Computed values

ωB97X-D3(BJ) predicts that gaseous IF6⁺ (singlet, cation of: iodine hexafluoride) has a center–ligand internuclear distance R(I–F) of 1.790 Å, a minimum bond angle θ(F–I–F) of 90 deg and a widest F–I–F angle of 180 deg.